DFT results

## Al2 Zr1 (P6/mmm, No. 191), under uniaxial strain of -4.5% in the [1-100] direction
HSEsol results
lowest optical phonon at the zone centre (negative if imaginary): 134.8 cm⁻¹

## Ag1 Al2 Ba1 Si1 (I4mm, No. 107)
DFT (PBEsol) results
lowest optical phonon at the zone centre (negative if imaginary): 103.2 cm⁻¹
resistivity from phonons at 300 K (in the basal plane): 17.53 μΩ cm
resistivity from phonons at 300 K (along c): 121.4 μΩ cm
electron-phonon coupling constant λ: 0.270
electrons' mean free path at 300 K: 11.49 nm